First-principles data

crystal, symmetry, functional, barrier height E_hop for site-to-site electron hopping [eV]
triclinic Li4O5W, "P-1, No. 2", r²SCAN, 0.27